Computed values

Calculations on MnGaO3 [Cmcm, #63] with HSE06 yield an electronic permittivity of 4.43, a refractive index of 2.11, a birefringence of 0.303, a reflectance below the gap of 0.127 and an electronic polarisability of 6.69 Å³ per formula unit.

With r2SCAN + spin-orbit coupling, we obtain for positive charge carriers (holes) in BaTa2O6 [P-31m, #162] a highest power factor over relaxation time (300 K) of 8.8 ×10¹⁰ W/(m K² s), a highest power factor over relaxation time (600 K) of 23 ×10¹⁰ W/(m K² s) and a highest power factor over relaxation time (900 K) of 32 ×10¹⁰ W/(m K² s).